Computed values

tungsten carbide (WC) (P-6m2, no. 187), zinc diffusion via vacancies, C sublattice, paired with V_C, rich limits at the elemental references or the onset of spontaneous vacancy formation, other compounds not considered / RPBE on r²SCAN geometries (remark: the same calculation in r2SCAN missed its lab check; diffusion in real samples may be far faster) / activation energy of diffusion with equilibrium vacancies (W-rich): 4.35 eV / activation energy of diffusion with equilibrium vacancies (C-rich): 4.75 eV
titanium carbide (TiC) (Fm-3m, no. 225), Cr_i center / PBEsol on r²SCAN geometries (remark: not checked against measurements) / solution energy (against bulk Cr): 6.74 eV
zinc oxide (ZnO), (Ag_Zn + N_O) complex, C1 geometry, q = 0 / RPBE at r²SCAN's lattice / mean distance from N to 3 Zn neighbours (for the defect's N, 72-site cell, one k-point): 1.942 Å
bare Ta(110), surface Ta atom (bonded to 10 Ta, and to Cl and Hf of the adsorbate; 0.1 Å below the adsorbate-free surface's top heavy atom; one of 2 alike) beside intact adsorbed HfCl4, coverage 0.81 per nm² / RPBE ΔSCF on r²SCAN+rVV10 geometries (remark: its lab check passed, but had no case like this; partly dissociated, with a bond stretched by over 18%) / core-level Ta 4f7/2 binding energy (from the Fermi level, calibrated to one measured line): 21.69 eV / core-level Ta 4f7/2 binding-energy shift (relative to the substrate's own line): 0.12 eV
Si3H8(a) → SiH3SiHSiH3(a) + H(a) on Si-terminated Mo3Si(110) predosed to a coverage of 17.0 O atoms/nm², supercell area of 1.35 nm² / r²SCAN+rVV10//rev-vdW-DF2 (remark: the same calculation in rev-vdW-DF2 missed its lab check on clean surfaces' barriers; the layer has a lower arrangement that the search missed; the saddle has no imaginary mode on a rigid slab; the surface itself rearranges; counts from the reactant's rearranged layer; the top may be too high, as its layer is in a higher form than the reactant's; the search may have missed a lower arrangement of the layer; may include a further rebuilding of the surface) / energy of the transition state relative to the gas-phase reactant: 0.69 eV
bare GaAs(110), surface Ga atom (bonded to 3 As, and to O of the adsorbate; 0.5 Å below the adsorbate-free surface's top heavy atom) beside intact adsorbed H2O2, coverage 0.74 per nm² / HSE06 ΔSCF on r²SCAN+rVV10 geometries (remark: its lab check passed, but had no case like this; at best metastable, as a reacted form is lower) / core-level Ga 2p3/2 binding-energy shift (relative to the substrate's own line): 0.22 eV
loss of one H from AlH2(N(CH3)2)* to form AlH(N(CH3)2)* and H* on Al-terminated NiAl(100) / harmonic transition-state theory on rev-vdW-DF2 (remark: this method missed its lab check on barriers) / log10 of the forward rate constant in s⁻¹ (200 °C): 9.6 / log10 of the forward rate constant in s⁻¹ (300 °C): 10.3 / log10 of the forward rate constant in s⁻¹ (400 °C): 10.8 / log10 of the backward rate constant in s⁻¹ (300 °C, per site at unit coverages): 10.2 / log10 of the reaction probability per collision from the gas (300 °C): 0.0
hydroxylated α-cristobalite SiO2(101) (single silanols, 4.9 OH/nm²), C atom (in a molecule with no bond to the surface; bonded to 2 H, C and P; one of 3 alike) of intact adsorbed PEt3, coverage 0.61 × 10¹⁴ cm⁻² / r²SCAN ΔSCF on r²SCAN+rVV10 geometries (remark: its lab check passed, but had no case like this) / core-level C 1s binding energy (from the vacuum level of the adsorbate-free surface, calibrated to one measured line): 290.32 eV
5-atom In cluster on the Ir(111) surface, unreacted with the surface / PBEsol (remark: the same calculation in r2SCAN+rVV10 missed its lab check) / energy of the heaped or upright form less the flat-lying form: 0.93 eV
initially clean Ge(100)-p(2×2) (asymmetric dimers) with 4.7 Cl/nm² added, recoil ejection of Cl from the surface, momentum imparted along the outward normal to the topmost atom, Cl, held to the surface by 1 Cl-Ge bond, 1.28 nm² surface cell at 0 K / HSE06 on r²SCAN geometries (remark: the same calculation in r2SCAN missed its lab check on differences between elements' cohesive energies) / frozen-atom removal energy (to take neutral Cl far away with every atom frozen): 3.53 eV
monoclinic ZrO2 (P21/c, no. 14), (Nb_Zr + O_i) complex, charge state -1 / r2SCAN (remark: such values missed their lab check) / initial-state O 1s binding-energy shift from the perfect crystal (one atom 3.1 Å from the defect's centre): -0.11 eV / initial-state O 1s binding-energy shift from the perfect crystal (one atom 3.2 Å from the defect's centre, the lower in value of 2 sorts there): -0.24 eV / initial-state O 1s binding-energy shift from the perfect crystal (one atom 3.2 Å from the defect's centre, the higher in value of 2 sorts there): -0.18 eV / initial-state O 1s binding-energy shift from the perfect crystal (one atom 3.3 Å from the defect's centre, the lower in value of 2 sorts there): -0.31 eV / initial-state O 1s binding-energy shift from the perfect crystal (one atom 3.3 Å from the defect's centre, the higher in value of 2 sorts there): -0.22 eV / initial-state O 1s binding-energy shift from the perfect crystal (one atom 3.5 Å from the defect's centre, the lower in value of 2 sorts there): -0.30 eV
amorphous InGaO_x (In/Ga = 1/2), O atom (bonded to 2 In and 2 Ga; 2.54 Å from the defect) at interstitial H (charge +1; as a hydroxyl; nearest metals Ga at 2.3 Å, In at 2.7 Å, Ga at 3.1 Å, In at 3.3 Å and Ga at 3.3 Å) / HSE06 on r²SCAN geometries (remark: such values missed their lab check; a learned potential made the glass) / quadrupole coupling C_Q of ¹⁷O: -1.68 MHz
Ru on Ti's site in amorphous Ti47N33O20, mean over sites / r2SCAN (remark: not checked against measurements; a learned potential made the glass; sites were chosen for an easy hop of the host's atom) / binding energy to a neighbouring Ti vacancy (positive if they attract): -0.25 eV / activation energy of the vacancy hop relative to Ti's own (barrier difference less binding): 0.16 eV
rhombohedral perovskite LaAlO3, W_La center, chemical potentials referenced to the elemental phases / HSE06 (remark: a hybrid suits this metal reservoir poorly; not checked against measurements) / formation energy with Fermi level in mid gap: 8.00 eV / most stable charge with Fermi level in mid gap: 1 e / formation energy with Fermi level at valence band top (charge +3): 0.19 eV / formation energy with Fermi level at valence band top (charge +1): 5.25 eV / formation energy with Fermi level at valence band top (charge 0): 9.16 eV / formation energy with Fermi level at valence band top (charge -1): 14.05 eV
ZrSSe on HfSe2 with the S plane at the interface (S-Zr-Se upward), sliding from AbC AcB to AbC BaC stacking, anion positions in capital letters, lowest plane first, strained to remove the lattice mismatch / HSE06-D3(BJ) on r²SCAN+rVV10 geometries (remark: not checked against measurements) / change in the electrostatic potential step (vacuum above minus below): -49.1 mV / switchable 2D polarization (half the magnitude of the change in the vertical dipole per area): 0.217 pC/m
aluminum nitride (AlN), (Si_Al + V_Al) complex, charge 0, spin 1, about C1 symmetry, nucleus: Al with 4 N at 1.86 to 1.92 Å, 5.03 Å from the atom with the most spin / DD-PBE0 on HSE06 geometries / quadrupole coupling eQVzz/h of ²⁷Al: -3.78 MHz / net spin on the atom (in its Voronoi cell): 0.000 electrons
tantalum nitride (TaN) (P-62m, no. 189), Ir_i center / RPBE on r²SCAN geometries (remark: not checked against measurements; may not be converged with the cell's size) / solution energy (against bulk Ir): 7.36 eV
reaction cyclo[CH(Si)CHCHCHCH]* → (Cp)* + Si* on Mo/Si-terminated tetragonal MoSi2(110) / rev-vdW-DF2 (remark: this method missed its lab check) / activation barrier from the adsorbed reactant: 0.33 eV
α-Al2O3 (R-3c, no. 167), (N_O + Zr_Al) complex, charge -1, spin 1/2, about C1 symmetry, nucleus: Zr with 1 N at 2.06 Å and 5 O at 2.07 to 2.22 Å, part of the defect and with the most spin / HSE06 / net spin on the atom (in its Voronoi cell): 0.690 electrons / net s spin on the atom (in its PAW sphere): 0.058 electrons / net p spin on the atom (in its PAW sphere): -0.001 electrons / net d spin on the atom (in its PAW sphere): 0.540 electrons / net f spin on the atom (in its PAW sphere): 0.001 electrons
amorphous Ga-Zn oxide (Ga:Zn = 1:1), O atom (bonded to 2 Ga and 1 Zn; 3.02 Å from the defect) at an O vacancy holding two H (charge +2; as one H on metal and a hydroxyl; the missing O was bonded to 2 Ga and 1 Zn; nearest metals Ga at 1.8 Å, Zn at 2.2 Å, Ga at 2.9 Å, Zn at 3.1 Å and Ga at 3.2 Å) / LAK on r²SCAN geometries (remark: such values missed their lab check; a learned potential made the glass) / quadrupole coupling C_Q of ¹⁷O: 5.61 MHz
the reaction AlH3(N(CH3)3)* → AlH3* + N(CH3)3* on Al-terminated Al3Ta(110) precovered with 7.2 CH3 per nm², 1.4 nm² cell / r²SCAN+rVV10//rev-vdW-DF2 (remark: the same calculation in rev-vdW-DF2 missed its lab check on clean surfaces' barriers; the layer rearranges into a lower form than its reference; only an estimate, as no saddle converged) / energy of the transition state relative to the gas-phase reactant: -0.29 eV / energy of the transition state less that on the clean surface, both relative to the gas: 0.84 eV
HCOOH* dissociation to CHOH* and O* on the Rh(111) surface at a Cp precoverage of 1.9 nm⁻², supercell area of 1.57 nm² / RPBE//rev-vdW-DF2 (remark: not checked against measurements; an adsorbed state may be short-lived) / reaction energy (each species adsorbed separately): 0.49 eV
Ge–O bond breaking by HF(aq) in the oxide of SiGe modeled as a Ge(OH)F2-OSiH3 cluster, 3 extra explicit H2O, [etchant] = 1 M, associative pathway / LC-ωPBE-D3(BJ)/SMD//B3LYP-D4 (remark: this method missed its lab check) / Gibbs energy of the fourth transition state relative to the separated reactants (Ge-O breaks, 25 °C): 14.9 kJ/mol / Gibbs energy of the product complex relative to the separated reactants (25 °C): -1.5 kJ/mol
amorphous Si3N4 with 4.3 NH2 and 4.3 NH per nm², band of the Si-N stretch of NH bonded to Hf and Si (mixed with the bend of NH bonded to Hf and Si; one mode per cell) at the reacting site after the step N-H* + HfCl4 → N-HfCl3* + HCl, 1.2 nm² cell / rev-vdW-DF2 (remark: not checked against measurements; one small patch, and a learned potential made the glass; the product may have lower forms) / infrared intensity (per cell, field normal to the surface): 40 km/mol
clean In2O3(111) slab with the bixbyite structure, ligand transfer O* + MoF6 → O-MoF5* + F*, which hands F to a top In atom (originally bonded to 5 O), 1.78 nm² supercell / r²SCAN+rVV10 / zero-point correction to the activation barrier (from the adsorbed state): -0.03 eV / zero-point correction to the transition-state energy (relative to the separated reactants): 0.03 eV / zero-point correction to the adsorption energy before reaction: 0.06 eV
the reaction Sc(Me-amd)Cp2* → Sc(Me-amd)(Cp)* + (Cp)* on Al/Sc-terminated Al3Sc(111) precovered with 2.5 CH3CH(CH2)CH3 per nm², 2.03 nm² cell, Me-amd: N,N'-dimethylacetamidinate / rev-vdW-DF2 (remark: this method missed its lab check on clean surfaces' barriers; the barrier may be far too high, as the path may not begin at the reactant's lowest pose; the barrier may be far too high, as the top wasn't joined to the reactant; no saddle, as the path falls straight to the products) / energy of the proposed path's top above the adsorbed reactant: 1.39 eV
amorphous InGaO_x (In/Ga = 1/5), O atom (bonded to 1 In and 2 Ga; 2.14 Å from the defect) at interstitial H (charge -1; as a hydroxyl; nearest metals Ga at 2.2 Å, Ga at 2.3 Å, Ga at 2.3 Å, Ga at 2.6 Å and Ga at 2.7 Å) / r2SCAN (remark: such values missed their lab check; a learned potential made the glass; metals trap two of the electrons, and in HSE06 such forms are almost never as stable as charge +1; includes a lasting rearrangement of the glass) / quadrupole coupling C_Q of ¹⁷O: 6.26 MHz / field-gradient asymmetry η: 0.12
Cu substituting for Si at the tetragonal WSi2(110)/Ta-terminated WC-type TaN(0001) coincidence interface, substitutional on Si (1.0 Å from the interface plane, one solute per 0.71 nm²), 4:9 commensurate cells, misorientation 0.2°, TaN strains 3.1% and 2.3% / r2SCAN (remark: not checked against measurements; an idealized interface, with no sites tried inside the TaN) / segregation energy from a substitutional site in bulk WSi2 (negative if bound): -0.64 eV
bilayer of a-Al2O3 on top of a-In3GaZn2O8, O vacancy (charge 0; 0.6 Å into the amorphous In3GaZn2O8 from the interface; nearest its centre are Al at 1.6 Å, In at 1.8 Å and Ga at 2.4 Å) in a stack / PBEsol on HSE06 geometries (remark: atoms' shifts narrowly missed their lab check; one small model of the interface) / initial-state Al 2p binding-energy shift caused by the defect (one atom 1.6 Å from the defect's centre): 0.66 eV / initial-state In 3d binding-energy shift caused by the defect (one atom 1.8 Å from the defect's centre): 0.06 eV / initial-state Ga 2p binding-energy shift caused by the defect (one atom 2.4 Å from the defect's centre): 0.29 eV / initial-state O 1s binding-energy shift caused by the defect (one atom 2.6 Å from the defect's centre, the 3rd highest in value of 3 sorts there): 0.10 eV / initial-state O 1s binding-energy shift caused by the defect (one atom 2.6 Å from the defect's centre, the 2nd highest in value of 3 sorts there): 0.20 eV / initial-state O 1s binding-energy shift caused by the defect (one atom 2.6 Å from the defect's centre, the highest in value of 3 sorts there): 0.37 eV
O-covered W(110) (0.50 ML, threefold sites, 2×1), Al atom (in C2H6Al; bonded to 2 C, and to 2 O of the surface) of the adsorbed product of the step AlMe3 → AlMe2* + Me*, coverage 0.88 × 10¹⁴ cm⁻² / PBEsol ΔSCF on r²SCAN+rVV10 geometries (remark: not checked against measurements; the product may have lower forms) / core-level Al 2p3/2 binding-energy shift (relative to Al bonded to 3 C in gaseous AlMe3, after adding the adsorbate-free surface's work function): -0.92 eV
one hydrogen atom incorporated substitutionally on the titanium sublattice 1.0 Å beneath the C49-TiSi2(021) surface terminated by silicon, axes a < c < b, H sits at the side of the vacancy, whose formation is included / rev-vdW-DF2 (remark: this method missed its lab check on pure metals; the real surface would probably be partly covered by its own adatoms; metastable, as the impurity lies lower away from the site) / substitution energy (H taken from gaseous ½ H2, Ti returned to solid Ti): 2.94 eV / segregation energy (from the like site 4.5 Å deep, negative if this site is favored): -0.75 eV
an adlayer of dmbd on Al/Ru-terminated RuAl(110), 1.01 nm² cell, dmbd: 2,3-dimethylbutadiene / r²SCAN+rVV10//rev-vdW-DF2 (remark: not checked against measurements; a forced packing, past saturation; the slab's lower magnetic state isn't used) / mean adsorption energy per adsorbate (negative if bound) (3.9 per nm²): -1.10 eV